PBEsol ΔSCF on r2SCAN+rVV10 geometries gives a surface Cu atom (bonded to 9 Cu, and to Ge and I of the adsorbate; level with the adsorbate-free surface's top heavy atom) beside reacted GeI4 (split into GeI (on Cu) and 3 × I (on Cu)) on clean Cu(111) surface (adsorbed at a surface density of 1.14 × 10¹⁴ per cm²) (remark: its lab check passed, but had no case like this; other products may be lower) an EB(Cu 2p3/2) (EF = 0, calibrated to one experimental line) of 932.83 eV and a XPS chemical shift of Cu 2p3/2 from the substrate component of 0.02 eV.